crystal; space group; system; method; remark; result
cobalt (Co); P63/mmc, no. 194; step along [-12-10] on the (10-10) surface, vicinal surface: (40-41), unreconstructed, step height: one layer, terrace width: 15.8 Å, terrace termination: short d_12, edge termination: 2nd lowest PBEsol energy, min. CN: 6 (Co), site average: Co atoms with CN 10, r_cut = 2.92 Å; PBEsol; -; "outward displacement from the bulk site (normal to the vicinal surface) 0.01 Å; mean change in its bond lengths from the bulk -0.5 %; centre of its occupied d states (relative to the Fermi level) -2.14 eV; atomic magnetic moment 1.66 μB"
niobium (Nb); Im-3m, no. 229; (111) surface, 16.2 Å thick slab, relaxed (1×1) surface, cleaved between atomic layers 0.95 Å apart, Nb atom 0.67 Å below the topmost atom; r2SCAN; r2SCAN probably overstates the clean faces' magnetism; "outward displacement from the bulk site -0.09 Å; lateral displacement from the bulk site 0.00 Å; Bader charge -0.21 e; shortest Nb-Nb distance 2.782 Å; atomic magnetic moment 0.13 μB"
tantalum (Ta); Im-3m, no. 229; kink in the step along [1-11] on the (110) surface, 9-fold coordinated Ta site (neighbors within 3.41 Å) on vicinal (13 11 -4) with 9.6 Å wide terraces and a kink–kink distance of 9.5 Å, no reconstruction; PBEsol; -; "outward displacement from the bulk site (normal to the vicinal surface) -0.15 Å; mean change in its bond lengths from the bulk -2.2 %; centre of its occupied d states (relative to the Fermi level) -1.56 eV"
boron nitride (BN); P63mc, no. 186; (10-10) surface, B atom 0.56 Å beneath the top atom of a 19.8 Å wurtzite slab, relaxed with 1×1 periodicity, cleaved between layers separated by 1.47 Å, B and N exposed on each face; r2SCAN; -; "outward displacement from the bulk site 0.12 Å; lateral displacement from the bulk site 0.03 Å; Bader charge 2.26 e; shortest B-N distance 1.505 Å"
scandium nitride (ScN); Fm-3m, no. 225; (211) surface, N atom 1.21 Å beneath the outermost atom of a relaxed 1×1 slab, Sc–N-terminated on both sides, thickness 15.6 Å, interlayer spacing 0.92 Å at the cleavage plane; r2SCAN; may depend on the slab's thickness; "outward displacement from the bulk site 0.17 Å; lateral displacement from the bulk site 0.18 Å; Bader charge -1.78 e; shortest N-Sc distance 2.071 Å"
Cu3Au intermetallic; Pm-3m, no. 221; (100) surface, L12 structure, 18.7 Å slab, relaxed in the 1×1 cell, cut between atomic planes 1.87 Å apart, with Cu outermost on one side and Cu and Au on the other, on the side cut with Cu outermost, for the outermost Cu atom; r2SCAN; -; "outward displacement from the bulk site -0.06 Å; lateral displacement from the bulk site 0.00 Å; Bader charge 0.08 e; shortest Cu-Cu distance 2.589 Å"
barium zirconate (BaZrO3); Pm-3m, no. 221; (100) surface, cubic perovskite structure, 16.8 Å slab, relaxed in the 1×1 cell, cut between atomic planes 2.10 Å apart, with Zr and O outermost on one side and Ba and O on the other, on the side cut with Ba and O outermost, for the Zr atom 2.04 Å below the outermost atom; r2SCAN; may depend on the slab's thickness; "outward displacement from the bulk site 0.04 Å; lateral displacement from the bulk site 0.00 Å; Bader charge 2.61 e; shortest Zr-O distance 2.04 Å"
zirconia (ZrO2); P42/nmc, no. 137; (101) surface, tetragonal structure, 17.8 Å slab, relaxed in the 1×1 cell, cut between atomic planes 1.17 Å apart, with O outermost on both sides, for the O atom 1.50 Å below the outermost atom; r2SCAN; -; "outward displacement from the bulk site -0.09 Å; lateral displacement from the bulk site 0.04 Å; Bader charge -1.34 e; shortest O-Zr distance 2.079 Å"
copper dialuminide (CuAl2); I4/mcm, no. 140; (100) surface, C16 structure, 18.0 Å slab, relaxed in the 1×1 cell, a cut that shares one atomic plane's atoms between the two sides, with Al outermost on both sides, on one of the slab's two faces, for the Cu atom 1.66 Å below the outermost atom; r2SCAN; -; "outward displacement from the bulk site 0.06 Å; lateral displacement from the bulk site 0.03 Å; Bader charge -1.68 e; shortest Cu-Cu distance 2.403 Å"
trinickel silicide (Ni3Si); Pm-3m, no. 221; (100) surface, L12, 17.3 Å thick slab, 1×1 relaxation cell, interplanar spacing at the cut 1.73 Å, Ni+Si-terminated on one side and Ni-terminated on the other, Ni site on the Ni+Si-terminated side, 1.78 Å beneath the topmost atom; r2SCAN; r2SCAN probably overstates the clean faces' magnetism; "outward displacement from the bulk site 0.03 Å; lateral displacement from the bulk site 0.00 Å; Bader charge -0.20 e; shortest Ni-Si distance 2.346 Å; atomic magnetic moment 0.00 μB"
CuZn; Pm-3m; (110) surface, 16.5 Å slab, relaxed in the 1×1 cell, cut between atomic planes 2.06 Å apart, with Cu and Zn outermost on both sides, for the Zn atom 2.21 Å below the outermost atom; r2SCAN; -; "outward displacement from the bulk site -0.02 Å; lateral displacement from the bulk site 0.00 Å; Bader charge 0.20 e; shortest Zn-Cu distance 2.492 Å"
titanium dioxide (TiO2); I41/amd, no. 141; (110) surface, anatase structure, 16.0 Å slab, relaxed in the 1×1 cell, cut between atomic planes 1.34 Å apart, with Ti and O outermost on both sides, for the O atom 0.04 Å below the outermost atom; r2SCAN; "may depend on the slab's thickness; the clean faces are a reconstruction, which may need heat to form"; "outward displacement from the bulk site -0.16 Å; lateral displacement from the bulk site 1.39 Å; Bader charge -1.02 e; shortest O-Ti distance 1.799 Å"